{"compound": "bare Mo(110)", "system": "one impact of a neutral 50 eV Ar atom, incident along the normal, aimed at a point 0.1 Å from the highest Mo atom, on a line that passes 0.10 Å from Mo at the top and 1.47 Å from Mo 2.1 Å below the top, slab at 0 K, depths below the host's highest atom, negative above it", "method": "r2SCAN molecular dynamics", "remark": "one trajectory, not a mean", "kinetic energy of the substrate at t = 0.8 fs [eV]": 0.00, "kinetic energy of the substrate at t = 5 fs [eV]": 0.00, "kinetic energy of the substrate at t = 9.2 fs [eV]": 0.00, "kinetic energy of the substrate at t = 13.4 fs [eV]": 0.00, "kinetic energy of the substrate at t = 17.8 fs [eV]": 0.38, "kinetic energy of the substrate at t = 21.9 fs [eV]": 12.22}
{"compound": "rearranged form of bare β-Si3N4(0001)", "system": "one impact of a neutral 50 eV Ar atom, incident at 75° from the normal, on a line that passes 0.98 Å from N at the top and 1.38 Å from Si 0.6 Å below the top, slab at 0 K, depths below the host's highest atom, negative above it", "method": "r2SCAN molecular dynamics", "remark": "one trajectory, not a mean", "kinetic energy of the substrate at t = 0.8 fs [eV]": 0.00, "kinetic energy of the substrate at t = 5 fs [eV]": 0.00, "kinetic energy of the substrate at t = 9.2 fs [eV]": 0.00, "kinetic energy of the substrate at t = 13.4 fs [eV]": 0.00, "kinetic energy of the substrate at t = 17.6 fs [eV]": 0.00, "kinetic energy of the substrate at t = 21.8 fs [eV]": 0.00}
{"compound": "clean monoclinic HfO2(-111) surface", "system": "one impact of a neutral 25 eV Ar atom, incident at 55° from the normal, on a line that passes 1.80 Å from Hf 1.2 Å below the top and 1.58 Å from O 0.4 Å below the top, slab at 0 K, depths below the host's highest atom, negative above it", "method": "r2SCAN molecular dynamics", "remark": "one trajectory, not a mean", "kinetic energy of the substrate at t = 188.1 fs [eV]": 6.97, "kinetic energy of the substrate at t = 229.2 fs [eV]": 7.68}
{"compound": "free monolayer of h-BN", "system": "one impact of a neutral 5 eV Cl atom, incident along the normal, on a line that passes 0.71 Å from B at the top and 0.73 Å from N at the top, slab at 0 K, depths below the host's highest atom, negative above it", "method": "r2SCAN molecular dynamics", "remark": "one trajectory, not a mean", "kinetic energy of the substrate at t = 1.3 fs [eV]": 0.00, "kinetic energy of the substrate at t = 13 fs [eV]": 0.01, "kinetic energy of the substrate at t = 24.7 fs [eV]": 0.03, "kinetic energy of the substrate at t = 40.2 fs [eV]": 1.33, "kinetic energy of the substrate at t = 82.1 fs [eV]": 2.77, "kinetic energy of the substrate at t = 124 fs [eV]": 2.42}
{"compound": "Si(111) with a monolayer of H in on-top sites (one per top-layer Si)", "system": "one impact of a neutral 25 eV Ar atom, incident along the normal, on a line that passes 1.72 Å from H 1.5 Å above the top and 1.72 Å from Si at the top, slab at 0 K, depths below the host's highest atom, negative above it", "method": "r2SCAN molecular dynamics", "remark": "one trajectory, not a mean", "kinetic energy of the substrate at t = 39.7 fs [eV]": 2.50, "kinetic energy of the substrate at t = 47.6 fs [eV]": 3.01, "kinetic energy of the substrate at t = 75.4 fs [eV]": 4.56, "kinetic energy of the substrate at t = 205.8 fs [eV]": 6.46, "kinetic energy of the substrate at t = 369.1 fs [eV]": 5.38, "kinetic energy of the substrate at t = 532.1 fs [eV]": 4.80}
{"compound": "bare TiN(100)", "system": "one impact of a neutral 25 eV Cl atom, incident along the normal, aimed at a point 0.1 Å from the highest Ti atom, on a line that passes 0.10 Å from Ti 0.2 Å below the top and 0.10 Å from N 2.2 Å below the top, slab at 0 K, depths below the host's highest atom, negative above it", "method": "r2SCAN molecular dynamics", "remark": "one trajectory, not a mean", "kinetic energy of the substrate at t = 0.7 fs [eV]": 0.00, "kinetic energy of the substrate at t = 5.8 fs [eV]": 0.04, "kinetic energy of the substrate at t = 10.9 fs [eV]": 0.15, "kinetic energy of the substrate at t = 16.2 fs [eV]": 0.27, "kinetic energy of the substrate at t = 20.3 fs [eV]": 6.10, "kinetic energy of the substrate at t = 31.9 fs [eV]": 13.70}